We ran r2SCAN meta-GGA on the (110) surface of MgZrPtPd (space group F-43m) (9.2 Å film) and found that its mean distance to the closest neighbouring atom is 2.722 Å, its slab thickness between the outermost nuclei is 7.139 Å and its shortest interatomic distance is 2.650 Å.
We ran DFT (PBEsol) on the PdRb2P2 (100) surface (space group Cmcm, No. 63) (film thickness 6.5 Å) and found that its calculated smallest valence-to-conduction band gap at the same k-point is 0.415 eV.
We ran TM on the Sc6TeO12 (10-11) surface (space group R-3, No. 148) (film thickness 11.8 Å) (remark: doubtful: the result may have an error that comes from the set-up or the analysis) and found that its calculated energy gap is 2.77 eV.
We ran PET-MAD-S 1.6 (machine-learned potential) on a selenium substitutional on tellurium (Se_Te) (site 1 of 4) in MoTiTe4 (space group P-3m1, No. 164) (substituted fraction x = 1/24) (remark: doubtful: it includes the strain energy of another functional's geometry) and found that its substitution energy E_sub is -0.73 eV.
When silver sulfite (Ag2SO3) (space group P2_1/c, No. 14) is calculated with DFT (PBEsol), the calculated largest spacing between adjacent energy levels near the Fermi level is 2.151 eV and the calculated E_LUMO − E_HOMO is 2.151 eV. Experimentally, it has an optical gap of 3.31 eV (powder, UV-vis diffuse reflectance).
We ran DFT (PBEsol) on GeSi2 (space group Pmna, No. 53) and found that its volume per atom is 21.0 A^3/atom.
We ran r2SCAN+SOC on an antimony substitutional on germanium (Sb_Ge) (4-fold site) in SnCu4Ba2Ge3 (space group C222, No. 21) (substituted fraction x = 1/9) (remark: doubtful: it includes the strain energy of another functional's geometry) and found that its substitution energy E_sub is -0.40 eV.
When A15 W3Si (space group Pm-3n) is calculated with HSE06 hybrid DFT, the formation energy from the elements is -0.04 eV per atom.
We ran PET-OMat-S (machine-learned potential) on a gallium substitutional on germanium (Ga_Ge) in Pd7Ge (space group Fm-3m, No. 225) (substituted fraction x = 1/4) and found that its substitution energy E_sub is -0.31 eV.
We ran DFT (PBEsol) on neutral germanium on the palladium site (Ge_Pd) (next to 4 Ge, 4 Ni, 4 Pd and 1 Si) in Ni2Pd2GeSi (space group P4mm, No. 99) (24-atom host supercell) and found that its density of electronic states g(E) within roughly 0.4 eV on either side of the Fermi level is 0.355 states/eV per atom.
When Co substituting for Cu (site 4 of 4) in Mo3Cu4Al4 (space group Cm) (1 in 12) is calculated with r2SCAN meta-GGA, the substitution energy E_sub is 0.09 eV.
When a bromine substitutional on tellurium (Br_Te) (next to 3 In, 2 Pb and 1 Th) in PbIn2ThTe4 (space group P2/m, No. 10) (substituted fraction x = 1/16) is calculated with r2SCAN meta-GGA, the substitution energy E_sub is -0.29 eV.
We ran DFT (PBEsol) on the InTlF3 (110) surface (space group C2/m, No. 12) (film thickness 8.4 Å) and found that its specific surface energy is 0.19 J/m².
When neutral tungsten on the niobium site (W_Nb) in W2Nb (space group P-3m1, No. 164) (36-atom host supercell) is calculated with r2SCAN meta-GGA, the average outward movement of the atoms coordinating the defect site is -0.016 Å and the largest atomic shift in the host crystal is 0.025 Å.
We ran DFT (PBEsol) on the Y4La (0001) surface (space group R-3m, No. 166) (film thickness 14.4 Å) and found that its specific surface energy is 1.04 J/m².
We ran MS0 on a palladium substitutional on nickel (Pd_Ni) in nickel monosilicide (NiSi) (space group Pmmn, No. 59) (substituted fraction x = 1/16) and found that its density of electronic states g(E) within roughly 0.4 eV on either side of the Fermi level is 0.261 states/eV per atom.